{"compound": "orthorhombic KMnThS3", "space_group": "Cmcm, orthorhombic", "method": "r²SCAN+rVV10", "nearest neighbours (Mn–S) [Å]": 2.37, "nearest neighbours (Th–S) [Å]": 2.81, "nearest neighbours (K–S) [Å]": 3.21}
{"compound": "Np2Mo3Si4", "space_group": "P21/c", "method": "r2SCAN", "nearest neighbours (Si–Si) [Å]": 2.50, "nearest neighbours (Mo–Si) [Å]": 2.54, "nearest neighbours (Np–Si) [Å]": 2.84}